| Compound | Symmetry | System | Functional | Formation energy per atom [eV atom⁻¹] |
|---|---|---|---|---|
| cubic HfTcSb | F4̄3m, #216 | - | r²SCAN | -0.18 |
| W2SiO6 | Cm | - | r2SCAN+rVV10 | -2.39 |
| LaSi3As5 | P21 | - | r2SCAN+rVV10 | -0.40 |
| orthorhombic CaAg₄MgO₄ | C222₁, #20 | - | r²SCAN | -1.30 |
| monoclinic YNiHfN₃ | C2, #5 | - | r²SCAN | -1.38 |
| BaSrCu2S3 | P212121 | - | HSE06 | -1.45 |
| monoclinic SrLa₂NiTe₅ | P2₁/m, #11 | - | r²SCAN | -1.47 |
| monoclinic Ca₄Ga₅As | Cm, #8 | - | r²SCAN | -0.70 |
| rhombohedral YAsF₆ | R3, #146 | NSP calculation | r2SCAN+rVV10 | -3.18 |
| cubic Ca₃InSbTe₃ | Pm3̄m, #221 | - | r2SCAN+rVV10 | -1.23 |
| triclinic ScWCu₂C | P1, #1 | - | r²SCAN | -0.18 |
| triclinic Co₂B₂O₃Se₃ | P1, #1 | - | r2SCAN+rVV10 | -1.40 |
| triclinic In₂SbTe₅ | P1, #1 | - | r2SCAN+rVV10 | -0.28 |
| orthorhombic CuMnO₃ | Imm2, #44 | - | r2SCAN+U | -1.34 |
| Cu2TaO3 | P2 | - | r²SCAN | -1.89 |
| monoclinic NiZr₂O₅ | P2₁/c, #14 | - | r2SCAN+U | -3.13 |